Q: What does r2SCAN+rVV10 give for MoN (11-20) [P6_3mc] on top of PdF4 (100) [Fdd2] (remark: this method failed a lab check: work of separation)?
A: The W_sep is 4.66 J m-2.

Q: What does r2SCAN+rVV10 give for I4/mmm Ba2SnO4(001) on P4mm BaTiO3(110), fit 3?
A: The W_sep is 0.531 J m-2, the shortest distance across the interface is 2.68 Å and the interface dipole Δ is -1.02 eV.

Task: estimate the r2SCAN+rVV10 result for Ba2PbO4 (001) [I4/mmm] on top of Ga2O3 (100) [C2/m].
Answer: W_sep 0.895 J m-2, shortest distance across the interface 1.94 Å and interface dipole Δ -2.50 eV

Task: estimate the r2SCAN+rVV10 result for Ti3InN (100) [Pm-3m] on top of CaTi2O4 (001) [Cmcm], fit 2.
Answer: W_sep 2.63 J m-2, shortest distance across the interface 1.92 Å and ΔΦ (Ti3InN relative to CaTi2O4) 0.832 eV

Task: estimate the r2SCAN+rVV10 result for Re (0001) [P6_3/mmc] on top of InBO3 (10-11) [R-3c] (remark: this method failed a lab check: work of separation).
Answer: W_sep 1.46 J m-2

Q: What does r2SCAN+rVV10 give for P4/nmm BiOF(001) on F-43m ZnTe(100)?
A: The W_sep is 0.462 J m-2, the shortest distance across the interface is 2.04 Å and the interface dipole Δ is -0.705 eV.

Q: What does r2SCAN+rVV10 give for Bi(0001) on La2O3(0001) (A-type sesquioxide structure) (remark: this method failed a lab check: a work of adhesion's change between two substrates)?
A: The W_sep is 0.330 J m-2, the W_ad (capped at 2γ_metal) is 0.329 J m-2 and the contact angle θ is 86.6 °.

Task: estimate the r2SCAN+rVV10 result for ZrN (100) [Fm-3m] on top of CdSe (11-20) [P6_3mc] (remark: this method failed a lab check: work of separation).
Answer: W_sep 0.902 J m-2

Task: estimate the r2SCAN+rVV10 result for R-3m PdCoO2(01-12) on F-43m ScNiSb(110) (remark: this method failed a lab check: work of separation).
Answer: W_sep 2.84 J m-2

Task: estimate the r2SCAN+rVV10 result for Ca4Al6O13 (100) [I-43m] on top of CaHI (001) [P4/nmm].
Answer: W_sep 0.330 J m-2, shortest distance across the interface 2.27 Å and interface dipole Δ -1.15 eV

Task: estimate the r2SCAN+rVV10 result for Cu (110) [Fm-3m] on top of AlNbO4 (001) [C2/m] (remark: this method failed a lab check: work of separation).
Answer: W_sep 0.804 J m-2

Q: What does r2SCAN+rVV10 give for Fm-3m Ag(100) on Im-3 IrP3(100) (remark: this method failed a lab check: work of separation)?
A: The W_sep is 1.65 J m-2.

Q: What does r2SCAN+rVV10 give for AuSn (10-10) [P6_3/mmc] on top of BAs (110) [F-43m] (remark: this method failed a lab check: work of separation)?
A: The W_sep is 1.30 J m-2.

Q: What does r2SCAN+rVV10 give for P63/mmc Ru(0001) on P63/mmc Zr(0001), fit 2?
A: The W_sep is 5.09 J m-2, the shortest distance across the interface is 2.48 Å and the ΔΦ (Ru relative to Zr) is 0.762 eV.

Q: What does r2SCAN+rVV10 give for Pd (001) on zircon-structured ZrSiO4 (101) (remark: this method failed a lab check: a work of adhesion's change between two substrates)?
A: The W_sep is 1.48 J m-2, the W_ad (capped at 2γ_metal) is 1.48 J m-2 and the contact angle θ is 107 °.

Q: What does r2SCAN+rVV10 give for Pnnm NiSb2(101) on P-6m2 MoP(10-10)?
A: The W_sep is 1.41 J m-2, the shortest distance across the interface is 2.35 Å and the ΔΦ (NiSb2 relative to MoP) is -0.667 eV.

Q: What does r2SCAN+rVV10 give for P4/mmm TiAl(110) on Im-3m W(110)?
A: The W_sep is 4.36 J m-2, the shortest distance across the interface is 2.59 Å and the ΔΦ (TiAl relative to W) is -0.772 eV.

Task: estimate the r2SCAN+rVV10 result for Ru7B3 (10-10) [P6_3mc] on top of AgScSe2 (10-12) [P-3m1] (remark: this method failed a lab check: work of separation).
Answer: W_sep 2.22 J m-2

Q: What does r2SCAN+rVV10 give for LiTa3O8 (010) [C2/c] on top of GaN (10-10) [P6_3mc]?
A: The W_sep is 2.11 J m-2, the shortest distance across the interface is 1.91 Å and the interface dipole Δ is 0.247 eV.

Task: estimate the r2SCAN+rVV10 result for Si3N4 (10-10) [P31c] on top of HfGeO4 (103) [I4_1/a].
Answer: W_sep 2.79 J m-2, shortest distance across the interface 1.59 Å and interface dipole Δ 0.581 eV

Q: What does r2SCAN+rVV10 give for Pt (111) [Fm-3m] on top of In (101) [I4/mmm], fit 4?
A: The W_sep is 3.23 J m-2, the shortest distance across the interface is 2.60 Å and the ΔΦ (Pt relative to In) is 1.90 eV.

Task: estimate the r2SCAN+rVV10 result for Os (0001) on Ta-terminated TaN (0001) (ε-TaN type).
Answer: W_sep 6.61 J m-2, W_ad (capped at 2γ_metal) 6.61 J m-2, contact angle θ 35.6 ° and interlayer distance at the interface 1.99 Å

Q: What does r2SCAN+rVV10 give for P63/mmc Hf(10-11) on Fm-3m VH2(110), fit 3?
A: The W_sep is 3.46 J m-2, the shortest distance across the interface is 2.00 Å and the ΔΦ (Hf relative to VH2) is 0.0540 eV.

Q: What does r2SCAN+rVV10 give for NbN (10-10) [P-6m2] on top of Gd2O3 (110) [Ia-3] (remark: this method failed a lab check: work of separation)?
A: The W_sep is 1.38 J m-2.

Task: estimate the r2SCAN+rVV10 result for F-43m GaP(110) on Ibam SiSe2(110).
Answer: W_sep 0.266 J m-2, shortest distance across the interface 2.88 Å and interface dipole Δ 0.511 eV

Task: estimate the r2SCAN+rVV10 result for SnO2 (101) [P4_2/mnm] on top of MoSe2 (0001) [P6_3/mmc].
Answer: W_sep 0.492 J m-2, shortest distance across the interface 2.88 Å and interface dipole Δ 0.773 eV

Q: What does r2SCAN+rVV10 give for Au (100) [Fm-3m] on top of Y2SiO5 (10-1) [C2/c] (remark: this method failed a lab check: work of separation)?
A: The W_sep is 0.734 J m-2.

Task: estimate the r2SCAN+rVV10 result for I41/amd Sn(100) on Fm-3m Pt(111), fit 2.
Answer: W_sep 2.97 J m-2, shortest distance across the interface 2.63 Å and ΔΦ (Sn relative to Pt) -1.69 eV

Task: estimate the r2SCAN+rVV10 result for Fm-3m NbN(100) on P63/mmc GaS(0001) (remark: this method failed a lab check: work of separation).
Answer: W_sep 0.753 J m-2

Q: What does r2SCAN+rVV10 give for Ta2O5 (100) [C2/c] on top of CuBSe2 (103) [I-42d]?
A: The W_sep is 0.563 J m-2, the shortest distance across the interface is 1.94 Å and the interface dipole Δ is -0.0313 eV.

Q: What does r2SCAN+rVV10 give for CuAu3 (111) [Pm-3m] on top of BiGaO3 (010) [Pcca] (remark: this method failed a lab check: work of separation)?
A: The W_sep is 0.421 J m-2.

Q: What does r2SCAN+rVV10 give for WC (10-10) [P-6m2] on top of MnPd (001) [P4/mmm]?
A: The W_sep is 4.67 J m-2, the shortest distance across the interface is 2.08 Å and the ΔΦ (WC relative to MnPd) is 1.11 eV.